Computed values

hydroxylated wurtzite ZnO(0001), with 5.6 bridging OH per nm², N atom (in C2H7GaNO; bonded to 2 C and Ga, and to Zn of the surface) of the adsorbed product of the step O-Ga(NMe2)2* + H2O → O-Ga(NMe2)(OH)* + HNMe2 (earlier: Ga(NMe2)3 monomer binds at O-H and loses NMe2 as HNMe2), coverage 0.92 per nm²
functional: r2SCAN ΔSCF on r2SCAN+rVV10 geometries
remark: not checked against measurements; the slab has an unscreened polarization field; the product may have lower forms
core-level N 1s binding-energy shift (relative to N bonded to 2 C and Ga in gaseous Ga(NMe2)3): -1.80 eV
initial-state part of the N 1s shift (relative to N bonded to 2 C and Ga in gaseous Ga(NMe2)3): -0.61 eV
final-state (screening) part of the N 1s shift (relative to N bonded to 2 C and Ga in gaseous Ga(NMe2)3): -1.19 eV

tungsten [No. 223], A15 structure, in shear on (001) along [010], other stresses relaxed
functional: PBEsol
remark: the same calculation in r2SCAN missed its lab check
ideal shear strength (ISS) taken as the first peak in true stress: 22.9 GPa

CH₃CH₂CH₂CH* on Al/Ru-terminated RuAl(110)
functional: optB88-vdW//rev-vdW-DF2
remark: the same calculation in rev-vdW-DF2 missed its lab check; some starts fell apart, so it may be short-lived
E_form using CH₄ gas and H₂ gas as references: 2.27 eV

Ir interstitial in a-Si₄O₅N₂, mean over cells' lowest sites
functional: HSE06 on r2SCAN geometries
remark: not checked against measurements; a learned potential made the glass; inside a band
(+3/+2) thermodynamic transition level above the valence band edge: -0.17 eV

5-atom tin cluster on the (111) surface of silver, unreacted with the surface
functional: RPBE
remark: the same calculation in r2SCAN+rVV10 missed its lab check
energy of the heaped or upright form relative to the flat-lying form: 0.51 eV

V_O–2H complex near the interface of a-La₂O₃ on a-SiO₂, 6.0 Å into the amorphous SiO2 from interface 1
functional: HSE06
remark: one site in one model; a metastable level; the passivant doesn't stay bonded at the defect; this method missed its lab check
(+2/+1) charge transition level above the VBM of amorphous La₂O₃: 2.40 eV

the reaction CH3CH(CH3)OH* → CH3CH(CH3)O* + H* on Rh(111) precovered with 1.9 (Cp) per nm², 1.57 nm² cell
functional: harmonic transition-state theory on rev-vdW-DF2
remark: this method missed its lab check on clean surfaces' barriers; any barrier to entering the layer is left out; may be too fast, as any rise to the separated fragments isn't counted
common logarithm of the reaction probability per surface collision from the gas phase at 300 °C, layer blocking not included: -1.5

Si-N cleavage by aqueous HF/HCl in a Si(CH₃)₃-NHSiH₃ cluster representing SiCN, 3 further explicit waters, etchant at 1 mol/L, its parts already together, direct path with no adduct
functional: ωB97M-V/SMD//B3LYP-D4
remark: this method missed its lab check; ωB97M-V's Si-N barriers are far below those from measured etch rates
gas-phase electronic energy term in the Gibbs free energy barrier ΔG‡ at 25 °C: 78.0 kJ mol⁻¹
implicit solvation contribution to the free energy barrier at 25 °C: -47.3 kJ mol⁻¹
ZPE part of the Gibbs barrier (25 °C): 1.4 kJ mol⁻¹
thermal enthalpy correction to ΔG‡ (excluding ZPE) at 25 °C: -2.4 kJ mol⁻¹
entropy term (-TΔS) of the free energy barrier at 25 °C: 4.7 kJ mol⁻¹

amorphous indium gallium zinc oxide with an atomic ratio of In:Ga:Zn = 2:1:2, O atom (bonded to 2 In and 2 Zn; 3.51 Å from the defect) at an O vacancy (charge 0; the missing O was bonded to 3 In and 1 Zn; nearest metals In at 1.7 Å, Zn at 1.8 Å, In at 2.1 Å, In at 2.6 Å and Zn at 3.5 Å)
functional: r²SCAN
remark: not checked against measurements; a learned potential made the glass; with the core hole its sign may differ
ΔEB(O 1s, initial state) with respect to the pristine-film O average: 0.26 eV
initial-state O 1s core-level binding energy shift relative to the same atom in the defect-free structure: 0.02 eV

cubic ZnS (F-43m) doped with I on 3.12% of the S sites (8.0×10²⁰ cm⁻³), periodic array of neutral dopants, at the undoped r2SCAN lattice, no spin-orbit coupling
functional: r²SCAN
remark: not checked against measurements
energy shift of the top of the valence band on doping, with the cores of the host atoms lined up: -0.026 eV
band-unfolding weight of the VBM state: 98 %
I character at the top of the valence band: 2.2 %
shift of the conduction band minimum on doping, referenced to the host atomic cores: -0.038 eV
retained spectral weight at the conduction band minimum (CBM): 95 %
I share of the CB edge: 0.6 %

amorphous indium-zinc oxide (2:1 In:Zn), O atom (bonded to 2 In and 2 Zn; 2.60 Å from the defect) at interstitial H (charge -1; as a hydroxyl; nearest metals Zn at 2.4 Å, Zn at 2.7 Å, Zn at 2.7 Å, In at 2.8 Å and In at 2.9 Å)
functional: r²SCAN
remark: not checked against measurements; a learned potential made the glass; it may ionize in a larger cell; metals trap two of the electrons, and in HSE06 such forms are almost never as stable as charge +1; includes a lasting rearrangement of the glass; without the cell's charged background, about 0.2 eV higher per unit of positive charge; with the core hole its sign may differ
ΔEB(O 1s, initial state) with respect to the pristine-film O average: 0.28 eV
initial-state O 1s core-level binding energy shift relative to the same atom in the defect-free structure: -0.01 eV

reaction Ti(C2H5)CpCl2* → TiCpCl2* + C2H5* on Al-terminated Al3Ti(110)
functional: harmonic transition-state theory on rev-vdW-DF2
remark: this method missed its lab check on barriers; a bond is so stretched that an adsorbate may be little more than its pieces; no saddle was found on the path
decadic logarithm of the forward rate coefficient in s⁻¹ at 200 °C: 9.3
decadic logarithm of the forward rate coefficient in s⁻¹ at 300 °C: 10.2
decadic logarithm of the forward rate coefficient in s⁻¹ at 400 °C: 10.8